Simulation summary

With LDA, we obtain for Ta2MoWC2 in P3m1 (remark: doubtful: it includes the strain energy of another functional's geometry) an enthalpy of formation of -0.36 eV/atom.
With r2SCAN, we obtain for K2AcLaO4 in P2/m an enthalpy of formation of -2.82 eV/atom.